MACE-MPA-0 (machine-learned potential) gives the Mn$_{\mathrm{Nb}}$ defect in niobium monosulfide in P3m1, no. 156 (substitution level 1/18) a ΔE$_{sub}$ of 1.10 eV. PBEsol gives Cu2Al2STe3 in C2 a calculated largest gap near E$_F$ of 0.990 eV and a calculated gap between the highest occupied and lowest unoccupied levels of 0.990 eV. r2SCAN+rVV10 predicts that the (110) facet of Mg$_2$Cr$_2$O$_7$ in C2/m, no. 12 (9.9 Å slab) has a CBM depth below vacuum of 4.61 eV. HSE06 predicts that the neutral V$_{\mathrm{Pt}}$ defect (site 1 of 7) in Pt$_{11}$In$_5$ in P2/m, no. 10 (32-atom host supercell, Pt-rich regime) (remark: doubtful: it includes the strain energy of another functional's geometry) has an energy of formation of 1.56 eV.